Relaxed structures from a DFT study of F on N's site next to Fe on Ga's site in GaN (P63mc)

They can include metastable forms, forms that only their symmetry keeps from distorting, and reference structures, such as a clean host or a free molecule. Many lattices were held, and may come from another functional. Learned potentials proposed many of the starting structures, and made any amorphous part.

A supercell with the defect (1 F, 1 Fe, 35 Ga and 35 N atoms, charge +1, net moment 4 μB), relaxed in r2SCAN:
72
Lattice="-7.9599 2.7574 5.1846 7.9599 -2.7574 5.1846 4.7759 8.2721 5.1846" pbc="T T T"
N 0.008 1.839 1.948
Ga -1.586 0.937 2.59
Ga 1.592 0.932 2.582
N 1.592 0.919 4.537
N 4.775 0.923 4.546
N -1.579 0.994 4.511
N -3.191 3.69 4.547
N 0.017 3.675 4.542
N 3.177 3.679 4.54
N 6.375 -1.831 4.556
Ga 4.805 -0.911 5.187
Ga -3.186 1.848 5.189
Ga -0.003 1.842 5.191
Ga 6.373 1.833 5.186
Ga 3.199 1.855 5.186
Ga -1.575 4.56 5.187
Ga 1.589 4.596 5.19
Ga 4.773 4.578 5.16
Ga 3.169 7.36 5.156
N 4.772 -0.919 7.132
N -0.002 1.84 7.138
N 3.182 1.836 7.135
N 6.365 1.833 7.139
N -3.184 1.852 7.144
N -4.776 4.602 7.135
N -1.59 4.598 7.137
N 1.592 4.588 7.134
N 4.773 4.579 7.137
N 7.949 4.593 7.146
N -0.001 7.355 7.136
N 3.178 7.356 7.141
N 6.383 7.36 7.134
Ga 4.781 6.432 7.531
Ga -1.591 0.934 7.792
Ga 1.585 0.936 7.779
Ga 4.776 0.917 7.78
Ga 7.959 0.917 7.777
Ga -3.183 3.685 7.78
Ga 0 3.677 7.782
Ga 3.171 3.672 7.769
Ga 6.374 3.663 7.772
Ga 9.541 3.672 7.796
Ga -4.795 6.436 7.781
Ga -1.573 6.427 7.791
Ga 1.584 6.42 7.777
Ga 7.977 6.429 7.767
Ga 0.015 9.182 7.787
F 5.044 6.279 9.624
N 1.59 0.924 9.724
N -0.002 3.666 9.73
N 3.177 3.684 9.724
N 6.382 3.658 9.728
N 9.541 3.674 9.745
N -1.602 6.43 9.733
N 1.529 6.389 9.697
N 7.983 6.426 9.723
N -3.181 9.188 9.742
N -0.004 9.196 9.728
Ga -1.58 10.119 10.342
Ga 0.003 1.842 10.372
Ga 3.175 1.823 10.37
Ga 4.783 4.385 10.435
Ga 1.576 4.599 10.377
Ga 7.963 4.59 10.381
Ga -0.011 7.354 10.374
Ga 6.554 7.447 10.431
Fe 2.839 7.551 10.501
N 1.587 4.599 12.324
N 4.779 4.598 12.324
N 6.365 7.349 12.32
N 3.179 7.355 12.398
Ga 4.763 6.442 12.957

A supercell with the defect (1 F, 1 Fe, 35 Ga and 35 N atoms, charge +1, net moment 4 μB), relaxed in HSE06:
72
Lattice="-7.9599 2.7574 5.1846 7.9599 -2.7574 5.1846 4.7759 8.2721 5.1846" pbc="T T T"
N 0.009 1.838 1.949
Ga -1.585 0.939 2.592
Ga 1.593 0.931 2.582
N 1.592 0.918 4.539
N 4.773 0.923 4.546
N -1.582 1.008 4.51
N -3.193 3.697 4.546
N 0.016 3.677 4.542
N 3.175 3.681 4.54
N 6.375 -1.831 4.56
Ga 4.806 -0.91 5.188
Ga -0.005 1.844 5.189
Ga 6.371 1.831 5.184
Ga -3.184 1.857 5.184
Ga 3.199 1.858 5.184
Ga -1.574 4.559 5.185
Ga 1.587 4.596 5.19
Ga 4.77 4.576 5.158
Ga 3.167 7.36 5.154
N 4.771 -0.918 7.133
N -3.182 1.849 7.142
N -0.001 1.839 7.139
N 3.183 1.837 7.135
N 6.366 1.833 7.138
N -4.776 4.602 7.136
N -1.59 4.597 7.136
N 1.592 4.587 7.135
N 4.774 4.58 7.136
N 7.95 4.593 7.145
N -0.003 7.356 7.136
N 3.179 7.355 7.144
N 6.383 7.36 7.134
Ga 4.783 6.432 7.513
Ga -1.59 0.932 7.794
Ga 1.586 0.937 7.779
Ga 4.776 0.919 7.778
Ga 7.959 0.916 7.776
Ga -3.182 3.683 7.777
Ga 0 3.676 7.782
Ga 3.171 3.673 7.769
Ga 6.375 3.664 7.77
Ga 9.541 3.671 7.798
Ga -4.796 6.435 7.78
Ga -1.575 6.426 7.789
Ga 1.58 6.419 7.778
Ga 7.978 6.429 7.764
Ga 0.017 9.181 7.789
F 5.043 6.282 9.626
N 1.59 0.924 9.724
N -0.005 3.663 9.731
N 3.177 3.687 9.725
N 6.382 3.658 9.728
N 9.539 3.673 9.748
N -1.608 6.428 9.731
N 1.515 6.385 9.695
N 7.984 6.428 9.724
N -3.179 9.188 9.748
N 0 9.195 9.73
Ga -1.576 10.12 10.34
Ga 0.002 1.84 10.372
Ga 3.172 1.825 10.37
Ga 4.785 4.375 10.437
Ga 1.571 4.599 10.375
Ga 7.962 4.591 10.381
Ga -0.019 7.348 10.37
Ga 6.566 7.451 10.435
Fe 2.855 7.541 10.498
N 1.587 4.598 12.325
N 4.778 4.598 12.323
N 6.368 7.35 12.321
N 3.18 7.354 12.416
Ga 4.764 6.442 12.962

A supercell with the defect (1 F, 1 Fe, 35 Ga and 35 N atoms, charge +1, net moment 4 μB), relaxed in PBEsol:
72
Lattice="-7.9599 2.7574 5.1846 7.9599 -2.7574 5.1846 4.7759 8.2721 5.1846" pbc="T T T"
N 0.006 1.838 1.95
Ga -1.586 0.933 2.591
Ga 1.592 0.932 2.582
N 1.593 0.921 4.536
N 4.777 0.925 4.547
N -1.579 0.978 4.516
N -3.189 3.683 4.548
N 0.016 3.672 4.543
N 3.178 3.68 4.541
N 6.376 -1.83 4.553
Ga 4.805 -0.91 5.188
Ga -3.188 1.839 5.192
Ga -0.003 1.838 5.192
Ga 6.374 1.835 5.188
Ga 3.201 1.856 5.186
Ga -1.576 4.556 5.188
Ga 1.588 4.596 5.19
Ga 4.775 4.579 5.158
Ga 3.167 7.36 5.151
N 4.773 -0.92 7.134
N -0.002 1.841 7.138
N 3.183 1.835 7.136
N 6.365 1.833 7.14
N -3.186 1.854 7.146
N -4.777 4.603 7.136
N -1.59 4.597 7.138
N 1.592 4.59 7.136
N 4.772 4.579 7.134
N 7.946 4.593 7.149
N 0 7.355 7.137
N 3.176 7.357 7.134
N 6.382 7.361 7.132
Ga 4.779 6.434 7.527
Ga -1.592 0.937 7.789
Ga 1.585 0.937 7.781
Ga 4.777 0.916 7.781
Ga 7.959 0.917 7.778
Ga -3.183 3.687 7.781
Ga 0 3.678 7.783
Ga 3.171 3.672 7.769
Ga 6.371 3.664 7.774
Ga 9.538 3.672 7.792
Ga -4.795 6.436 7.782
Ga -1.572 6.427 7.792
Ga 1.586 6.423 7.777
Ga 7.975 6.43 7.769
Ga 0.014 9.182 7.787
F 5.047 6.277 9.621
N 1.589 0.925 9.724
N -0.001 3.669 9.731
N 3.176 3.68 9.723
N 6.382 3.654 9.729
N 9.539 3.673 9.742
N -1.596 6.431 9.734
N 1.542 6.395 9.702
N 7.984 6.427 9.724
N -3.183 9.189 9.735
N -0.007 9.198 9.726
Ga -1.583 10.12 10.339
Ga 0.002 1.842 10.373
Ga 3.176 1.82 10.37
Ga 4.782 4.381 10.436
Ga 1.579 4.6 10.378
Ga 7.962 4.59 10.381
Ga -0.007 7.359 10.378
Ga 6.556 7.45 10.432
Fe 2.828 7.557 10.508
N 1.587 4.598 12.324
N 4.779 4.596 12.326
N 6.366 7.351 12.321
N 3.175 7.358 12.386
Ga 4.762 6.442 12.949

A supercell with the defect (1 F, 1 Fe, 35 Ga and 35 N atoms, charge +1, net moment 4 μB), relaxed in RPBE:
72
Lattice="-7.9599 2.7574 5.1846 7.9599 -2.7574 5.1846 4.7759 8.2721 5.1846" pbc="T T T"
N 0.007 1.839 1.948
Ga -1.586 0.935 2.588
Ga 1.593 0.933 2.581
N 1.592 0.923 4.535
N 4.775 0.924 4.546
N -1.572 0.982 4.51
N -3.189 3.683 4.548
N 0.017 3.675 4.541
N 3.178 3.681 4.542
N 6.374 -1.83 4.553
Ga 4.803 -0.91 5.186
Ga -3.182 1.837 5.19
Ga -0.001 1.842 5.192
Ga 6.374 1.833 5.187
Ga 3.2 1.857 5.186
Ga -1.576 4.559 5.186
Ga 1.589 4.597 5.189
Ga 4.776 4.578 5.161
Ga 3.167 7.36 5.151
N 4.772 -0.919 7.132
N -0.001 1.84 7.138
N 3.183 1.834 7.135
N 6.365 1.833 7.139
N -3.184 1.852 7.145
N -4.776 4.603 7.135
N -1.59 4.598 7.137
N 1.592 4.588 7.134
N 4.772 4.58 7.139
N 7.948 4.593 7.148
N -0.001 7.356 7.137
N 3.173 7.359 7.136
N 6.382 7.361 7.136
Ga 4.776 6.436 7.527
Ga -1.592 0.934 7.788
Ga 1.585 0.936 7.781
Ga 4.776 0.915 7.781
Ga 7.959 0.917 7.777
Ga -3.182 3.686 7.779
Ga 0 3.678 7.782
Ga 3.17 3.671 7.768
Ga 6.372 3.664 7.773
Ga 9.541 3.672 7.792
Ga -4.795 6.436 7.783
Ga -1.572 6.427 7.793
Ga 1.585 6.421 7.774
Ga 7.976 6.429 7.767
Ga 0.015 9.182 7.788
F 5.008 6.3 9.634
N 1.589 0.923 9.725
N -0.002 3.667 9.73
N 3.174 3.68 9.722
N 6.38 3.66 9.728
N 9.538 3.674 9.742
N -1.595 6.431 9.735
N 1.543 6.387 9.696
N 7.979 6.426 9.723
N -3.18 9.188 9.741
N -0.004 9.196 9.727
Ga -1.58 10.118 10.342
Ga 0.001 1.841 10.371
Ga 3.176 1.819 10.37
Ga 4.778 4.382 10.439
Ga 1.578 4.597 10.378
Ga 7.96 4.591 10.381
Ga -0.001 7.355 10.376
Ga 6.553 7.454 10.435
Fe 2.849 7.545 10.5
N 1.587 4.598 12.325
N 4.779 4.598 12.328
N 6.365 7.35 12.323
N 3.182 7.353 12.392
Ga 4.766 6.441 12.956
